First-principles data

- In-Zn-O in the amorphous phase (In:Zn at. ratio 1:1), Zn atom (neighbours O at 1.93, 1.97 and 2.01 Å; nearest metal Zn at 2.78 Å; 1.67 Å from the defect) with the most spin in its sphere at an O vacancy (charge +1; the missing O was bonded to 1 In and 2 Zn; nearest metals Zn at 1.7 Å, Zn at 1.9 Å, In at 2.1 Å, Zn at 3.4 Å and Zn at 3.5 Å): LAK on r2SCAN geometries (remark: a learned potential made the glass; this form is never the stable one in HSE06) l = 0 component of the spin population in the atom's PAW augmentation sphere 0.053 electrons, atomic p spin population (PAW sphere) 0.058 electrons, net spin of d character in the atom's projector augmented-wave sphere -0.002 electrons